Computed values

r2SCAN meta-GGA gives N solute at the Σ13 (31-40)/[0001] symmetrical tilt grain boundary of hcp Ru (one solute atom per 0.83 nm²) (remark: only its sign was checked against measurements; the host has moments that may be an artifact) an effect of solute on work of separation, per solute atom, Rice-Wang (positive = cohesion-enhancing, negative = embrittling), ground-state solute site on either fracture surface of -1.18 eV and a Δ(2γ_int), solute at its most stable site on either fracture surface of -0.23 J/m².
PBE0-D3(BJ) gives the gas-phase reaction AlCl2(NEt2) → AlCl(NEt2) + Cl an Al-Cl bond length to the leaving ligand in the reactant of 2.085 Å, a summed Wiberg-Mayer bond order to the departing ligand of 0.94, a relaxed force constant of the dissociating bond of 264 N/m, a Bader fragment charge of the leaving ligand before dissociation of -0.82 e and a D_e to unrelaxed fragments of 492 kJ/mol.
r2SCAN+rVV10 gives a surface Ga atom (bonded to 4 O, and to S of the adsorbate; 2.4 Å below the adsorbate-free surface's top heavy atom) beside intact adsorbed EtSH on a-InGaZnO4 with OH coverage of 6.9 nm⁻² (coverage 0.86 per nm²) (remark: one small patch, and a learned potential made the glass; the surface is metastable, as it has a lower form) a length of the shortest gallium–oxygen bond of 1.84 Å, a longest Ga–O bond length of 1.94 Å and a distance from surface Ga to the bonded S atom of the adsorbate of 2.65 Å.
rev-vdW-DF2//r2SCAN+rVV10 gives the reaction GeH4(g) → GeH3* + H* (dissociative adsorption) at neighbouring atoms of two dimers in one row (bare Si and bare Si) on clean Si(001)-2×1 (2.36 nm² cell) (remark: r2SCAN+rVV10 missed its lab check on barriers; other bonds change too; the product isn't quite the equation's) an E_a,rev of 1.53 eV.
HSE06 hybrid DFT predicts that the complex formed by a substitutional N impurity at the O site and a H interstitial in m-HfO2 (on the O site with 4 Hf neighbours at a mean 2.20 Å, net spin 1 μB at charge -1 and 0 μB at charge -2, in a metastable form at charge -1) (remark: one charge is never the lowest (negative U); the pair isn't bound at some charges; the host also self-traps holes; such values missed their lab check) has a PL band width W(0 K) for hole capture by the -2 state of 0.55 eV.
r2SCAN meta-GGA gives an O atom (bonded to 3 In and 1 Zn; 3.75 Å from the defect) at an O vacancy (charge +2; the missing O was bonded to 2 In, 1 Ga and 1 Zn; nearest metals Zn at 2.2 Å, Ga at 2.4 Å, In at 2.4 Å, In at 2.6 Å and Zn at 3.5 Å) in amorphous In-Ga-Zn oxide (In:Ga:Zn = 2:1:1) (remark: such values missed their lab check; a learned potential made the glass) a ¹⁷O C_Q of 3.24 MHz and a quadrupole asymmetry parameter η of 0.51.
ωB97M-V//r2SCAN+rVV10 with a CCSD(T) cluster correction gives the reaction O-SiMe2(NMe2)* + OH → O-SiMe(NMe2)(CH2)* + H2O (hydrogen abstraction by a radical; following O-H* + SiMe2(NMe2)2 → O-SiMe2(NMe2)* + HNMe2; the grafted Si is bonded to one O of the surface) on alpha-cristobalite SiO2 (101) surface, single silanol coverage 4.9 /nm² (1.63 nm² cell) (remark: not checked against measurements) a reaction energy after desorption of the gaseous product, relative to the separated reactants of -0.72 eV, a reaction energy ΔE, separated reactants → adsorbed products (before desorption) of -0.85 eV and a desorption energy of the gaseous product of 0.13 eV.
CCSD(T)//PBE0-D3(BJ) gives the gas-phase reaction Al(N(CH3)2)2I → AlH(N(CH3)2)I + CH3NCH2 (remark: not checked against measurements) a ΔH_rxn at 298 K of 165.1 kJ/mol.